First-principles data

| Crystal | Symmetry | Case | Method | Remark | Result |
|---|---|---|---|---|---|
| Al₅In₂Sb₄As₃ | R3m | - | PET-OMAD-S+D3(BJ) (machine-learned potential) | without LO-TO splitting | maximum zone-center phonon frequency (no LO-TO splitting) 363 1/cm |
| WCr₃Si₈ | C222 | - | SevenNet-l3i5 (machine-learned potential) | - | Hill-averaged shear modulus G_H 74.90 GPa; aggregate Young's modulus Y (VRH) 195.4 GPa; maximum phonon frequency at Γ (simulation cell) 426.5 1/cm; Voigt-Reuss-Hill Poisson ratio ν_VRH 0.304; v_L (polycrystal) 6.521 km s⁻¹; speed of sound (shear waves, polycrystal) 3.458 km s⁻¹ |
| In₄SbBi₃ | P-43m | - | DFT (PBEsol) | - | formation energy per atom 0.0 eV atom⁻¹ |
| Au₂Ni₄MnMgN₂ | I4/mmm | - | DFT (PBEsol) | not the ground state | net magnetization 0.4 μB/atom |
| Co₅W | P-62m | on the lattice of CuCo5 | HISS | doubtful: the cell isn't fully relaxed | net magnetization 1.5 μB/atom |
| Al₈CdCaO₁₄ | C2 | - | PET-OMat-S (machine-learned potential) | - | volume per atom 13 A^3/atom |
| Re₃S₅Te | Cm | - | r2SCAN+D3(BJ) | - | volume per atom 19 A^3/atom |
| PtSrSi₃ | I4mm | - | hybrid DFT (HSE06) | - | density of states N(E) averaged over approximately E_F ± 0.2 eV 0.254 states/eV per atom; Hill-averaged shear modulus G_H 63.91 GPa; aggregate Young's modulus Y (VRH) 160.2 GPa; elastic modulus C11 185.3 GPa; elastic modulus C12 58.13 GPa; elastic modulus C13 72.96 GPa |
| SnZrBa₂O₆ | Fm-3m | - | DFT (LDA) | - | maximum phonon frequency at Γ (simulation cell) 790.1 1/cm |
| Al₂ZnHf | P4/mmm | - | DFT (r2SCAN) | - | electrical resistivity at 300 K 6 μΩ·cm |
| B₂CSe | I-42d | - | PET-OMAD-S (machine-learned potential) | - | formation energy per atom 0.0 eV atom⁻¹ |
| ZrHf₃CN₃ | P4/mmm | - | DFT (PBEsol) | without LO-TO splitting | maximum zone-center phonon frequency (no LO-TO splitting) 593 1/cm |
| In5AlAs2Sb4 | P3m1 | -1% biaxial strain in the (0001) plane | SCAN+rVV10 | - | E_strain 2.370 meV atom⁻¹; mean in-plane normal stress in the tension-positive convention -1.039 GPa |
| Ba₂HFCl₂ | P-4m2 | - | optB88-vdW | doubtful | reciprocal of the direction-averaged inverse hole effective mass 3.709 m_0 |
| SrFeCoSi2 | I-4m2 | +0.75% biaxial strain in the (001) plane | DFT (PBEsol) | - | volume per atom 16 A^3/atom |
| Sn₂HfC₃ | P3m1 | - | WC | - | conduction-band effective mass 0.57 m_0 |
| Y₂S₂Te | P-3m1 | - | DFT (r2SCAN) | - | lowest zone-center optical phonon frequency (negative if imaginary) 84.81 1/cm; mean phonon thermal conductivity κ_ph at a temperature of 300 K 3.002 W/m·K; basal-plane (⊥ c) lattice thermal conductivity at T = 300 K 2.881 W/m·K; c-axis κ_lat at 300 K 3.243 W/m·K; directionally averaged lattice thermal conductivity at 300 K without isotope scattering 3.032 W/m·K |
| ordered In₀.₂₅Ga₀.₇₅Te₀.₇₅S₀.₂₅ | P3m1 | - | rVV10 | - | elastic modulus C33 37.20 GPa; elastic modulus C44 8.13 GPa; Voigt-Reuss-Hill Poisson ratio ν_VRH 0.274 |
| rhombohedral GeTe | - | at 1 GPa | hybrid DFT (HSE06) | - | computed minimum direct band gap 0.932 eV |
| SbGeSi₆ | R3 | - | DFT (PBEsol) | - | density of states N(E) averaged over approximately E_F ± 0.2 eV 0.328 states/eV per atom; Hill-averaged shear modulus G_H 33.37 GPa; aggregate Young's modulus Y (VRH) 86.66 GPa; elastic modulus C11 102.5 GPa; elastic modulus C12 49.38 GPa; elastic modulus C13 53.12 GPa |
| Al2ZnGeN4 | I-4 | - | RPA@r2SCAN | - | formation energy per atom -0.9 eV atom⁻¹ |
| BiCu₂CsCl₆ | R-3 | at 1.5 GPa | DFT (r2SCAN) | - | ⟨ε_∞⟩ 3.416; static refractive index n(0) averaged over directions 1.848; linear birefringence (e-ray index minus o-ray index) -0.290 |
| Ni₂Ru₂Mo | I4mm | - | PET-OMat-S (machine-learned potential) | - | elastic modulus C44 157.2 GPa; Voigt-Reuss-Hill Poisson ratio ν_VRH 0.324; v_L (polycrystal) 5.842 km s⁻¹; speed of sound (shear waves, polycrystal) 2.982 km s⁻¹; Debye temperature from elastic constants 422.6 K |
| MgHg2ZnO4 | Cm | - | DFT (PBEsol) | - | maximum phonon frequency at Γ (simulation cell) 540.9 1/cm |